When isopropoxodimethylaluminium adsorbed on a full inhibitor layer of acetic acid (bound by AcOH + OH* → C2H3O2* + H2O; 3.4 per nm²), less one molecule per cell, on amorphous SiO2 surface with an OH density of 4.1 nm⁻² (A = 1.45 nm² per cell) is calculated with transition-state theory on rev-vdW-DF2//r²SCAN+rVV10 (remark: not checked against measurements; one patch of a glass that a learned potential made; the slab has a lower form; with estimated vibrations), the Arrhenius activation energy of molecular desorption (250 °C) is 1.20 eV, the log10 of the rate constant of molecular desorption in s⁻¹ (150 °C) is 5.9, the log10 of the rate constant of molecular desorption in s⁻¹ (250 °C) is 8.6 and the log10 of the rate constant of molecular desorption in s⁻¹ (350 °C) is 10.5.